Simulation summary

Within vdW-DF, tetragonal ordered Mg2Si0.5Ge0.5 in P4/mmm is found to have an energy of mixing from Mg2Ge and Mg2Si in the Fm-3m structure of 0.301 meV/atom.